DFT results

r2SCAN run on Ga2InKRb (I4/mmm) finished: incompressibility = 21 GPa
r2SCAN run on NaLi(N3)2 (P-1) finished: incompressibility = 32 GPa